Compound & Symmetry & Theory & Hole DOS effective mass (G0W0) [m_0] \\
\hline
LiSrBi & Pnma & G0W0 from r2SCAN, with spin-orbit coupling where it matters, at 300 K & 0.21 \\